When La6Ru2Sn (C2/m, No. 12) is calculated with r²SCAN, the formation energy per atom is -0.4 eV atom⁻¹.
We ran r²SCAN on Ti3Ir (Fm-3m) and found that its formation energy per atom is -0.6 eV atom⁻¹.
When Sc8MgIr2 (C2/m, No. 12) is calculated with r²SCAN, the formation energy per atom is -0.4 eV atom⁻¹.
We ran r²SCAN on NbW2Mo (F-43m, No. 216) and found that its formation energy per atom is -0.1 eV atom⁻¹.
We ran r²SCAN+rVV10 on C8H10I2 (C2/c, No. 15) and found that its formation energy per atom is 0.0 eV atom⁻¹.
When Sr3Ga2Sn4 (C2/m, No. 12) is calculated with r²SCAN, the formation energy per atom is -0.6 eV atom⁻¹.
When C16H14FeN6S4 (P-1, No. 2) is calculated with r²SCAN+rVV10, the formation energy per atom is 0.0 eV atom⁻¹.
When YPtAuZn (R3m, No. 160) is calculated with r²SCAN, the formation energy per atom is -0.8 eV atom⁻¹.
We ran r²SCAN+U on K2NaPuBr6 (P2_1/c, No. 14) and found that its formation energy per atom is -2.0 eV atom⁻¹.
We ran r²SCAN+rVV10 on Cs2ZnTiS4 (Fddd, No. 70) and found that its formation energy per atom is -1.5 eV atom⁻¹.
We ran r²SCAN on ThHg3 (P63/mmc) and found that its formation energy per atom is -0.3 eV atom⁻¹.
We ran r²SCAN on CrRuP (Pnma) and found that its formation energy per atom is -0.6 eV atom⁻¹.
When ZnSiSb2 (I-42d, No. 122) is calculated with r²SCAN+rVV10, the formation energy per atom is 0.0 eV atom⁻¹.
We ran r²SCAN on MgNb2Co3Bi3 (Cc, No. 9) and found that its formation energy per atom is 0.0 eV atom⁻¹.
We ran r²SCAN on TiIr4Zn2In (P4/mmm) and found that its formation energy per atom is -0.5 eV atom⁻¹.
We ran r²SCAN on YAgAu2Ga2 (P-3m1, No. 164) and found that its formation energy per atom is -0.5 eV atom⁻¹.